DFT results

trigonal Cs3LaF6 (space group P-31c, trigonal) was studied in r²SCAN, where its crystallographic density Dx equals 3.77 g/cm3, its energy relative to competing phases equals 50 meV atom⁻¹ and its cohesive energy (E_coh) equals 4.62 eV per atom.
Within r²SCAN, orthorhombic LaCrS3 (space group Cmcm, orthorhombic) is found to have a crystallographic density Dx of 4.74 g/cm3 and a cohesive energy (E_coh) of 5.02 eV per atom. As measured, LaCrS3 (triclinic) has a density of 4.24 g/cm³ (single crystal, X-ray density).